amorphous Al2O3 with 7.2 OH per nm², reaction [CHO2]* + MoCl5 → Cl* + [CHO2]MoCl4* at a full inhibitor layer of HCOOH (bound by HCOOH + OH* → CHO2* + H2O; 4.5 per nm²), less one molecule per cell,, 1.11 nm² cell by r²SCAN+rVV10 (remark: one patch of a glass that a learned potential made; the slab has a lower form) → Bader charge of the reacting Al atom at the transition state 2.59 e, Bader charge of the reacting O atom at the transition state -1.32 e, Bader charge of the reacting Mo atom at the transition state 2.12 e, Bader charge of the reacting Cl atom at the transition state -0.83 e